Simulation summary

- VPO4 (Pnma): r2SCAN+U net magnetic moment 0.00 μB/atom
- AgSeF6 (#149): DFT-r2SCAN net magnetic moment 0.00 μB/atom
- BaRh2Zn (R3m): DFT-r2SCAN net magnetic moment 0.09 μB/atom
- Pu2C2I (#15): DFT-r2SCAN net magnetic moment 0.00 μB/atom
- Y5Ni2Pt (#140): DFT-r2SCAN net magnetic moment 0.13 μB/atom
- Sc2NiPd5 (Pbam): DFT-r2SCAN net magnetic moment 0.09 μB/atom
- ZrCrPt6 (P4/mmm): DFT-r2SCAN net magnetic moment 0.00 μB/atom
- CsFe(SeO4)2 (P-3m1): r2SCAN+U net magnetic moment 0.00 μB/atom
- Sr2CuFeO6 (#123): r2SCAN+U net magnetic moment 0.00 μB/atom
- YZr2Co3 (#123): DFT-r2SCAN net magnetic moment 0.39 μB/atom
- Cs2LiCdSb2 (#72): r2SCAN+rVV10 net magnetic moment 0.08 μB/atom
- Na2Tl3RhF9 (#164): DFT-r2SCAN net magnetic moment 0.00 μB/atom
- Y7Zr (#225): DFT-r2SCAN net magnetic moment 0.00 μB/atom
- VCu4Au5 (#123): DFT-r2SCAN net magnetic moment 0.00 μB/atom
- Y6Co2Pt (Immm): DFT-r2SCAN net magnetic moment 0.01 μB/atom
- Cu3Mo2O9 (Pnma): r2SCAN+U net magnetic moment 0.00 μB/atom
- Ti2VPd (#131): DFT-r2SCAN net magnetic moment 0.00 μB/atom
- CsSrTiBr6 (P1): r2SCAN+U+rVV10 net magnetic moment 0.11 μB/atom
- SrPu(PO4)2 (#12): r2SCAN+U net magnetic moment 0.33 μB/atom
- C2H3CuO2 (#11): r2SCAN+rVV10 net magnetic moment 0.00 μB/atom
- LaCo2 (R3m): DFT-r2SCAN net magnetic moment 0.00 μB/atom
- Mn3TiO8 (#166): r2SCAN+U+rVV10 net magnetic moment 0.00 μB/atom
- Hf2FeRh (#123): DFT-r2SCAN net magnetic moment 0.20 μB/atom
- CsRbHgF6 (#156): DFT-r2SCAN net magnetic moment 0.00 μB/atom